First-principles data

Cu2Au3Sn (Cmmm) by DFT (PBEsol) → formation energy 0.0 eV atom⁻¹